DFT results

PBE run on Ni2MnGa, (100) film, about 8 Å thick ({110} on the underlying tetragonal axes) finished: magnetic moment = 1.05 μB per atom
PBEsol run on MnZnSe₂ (P3̄m1, No. 164) finished: magnetic moment = 1.20 μB per atom
LDA run on rutile VO₂ (P4₂/mnm, No. 136), (001) slab, 4.3 Å thick film finished: magnetic moment = 0.11 μB per atom
WC run on TiFeSb₄ (I422, No. 97), (100) slab, 6.6 Å thick film finished: magnetic moment = 0.28 μB per atom
PBEsol run on TiV3Co8Sn4 (Pm-3m) (remark: doubtful: the smearing may have much effect on the result) finished: magnetic moment = 0.67 μB per atom
RPBE run on MnGe (P213), (001) surface, 4.6 Å film finished: magnetic moment = 1.19 μB per atom
PBE run on Ni3Ga (Pm-3m), (111) surface, 6.1 Å film finished: magnetic moment = 0.22 μB per atom
PBE run on Ni, (001) slab, 6.9 Å thick film finished: magnetic moment = 0.66 μB per atom
RPBE run on PtNiZn₂, thin (110)-oriented layer, ~9 Å slab cut parallel to {101} of the tetragonal parent structure, with Co occupying the outermost Ni sites (remark: doubtful) finished: magnetic moment = 0.21 μB per atom
revPBE run on L12-ordered Fe₃Pt, (111) slab, 8.6 Å thick film finished: magnetic moment = 2.21 μB per atom
PBE+rVV10L run on MnFeAs (P-62m) finished: magnetic moment = 1.49 μB per atom
PBE run on Co₂ZnSn (P4/mmm, No. 123), (110) slab, 8.6 Å thick film finished: magnetic moment = 0.09 μB per atom
rev-vdW-DF2 run on ordered NiCl₁.₅Br₀.₅ (C2/m, No. 12), 2D form, 2L finished: magnetic moment = 0.67 μB per atom
PBE run on CsVBr₃ (P6₃/mmc, No. 194) (remark: not the ground state) finished: magnetic moment = 0.60 μB per atom
PBE run on TiRuO₄ (Cmmm, No. 65), (010) slab, 13.3 Å thick film finished: magnetic moment = 0.22 μB per atom
PBE run on NbMnGe (P6̄2m, No. 189), (101̄0) slab, 11.0 Å thick film finished: magnetic moment = 0.54 μB per atom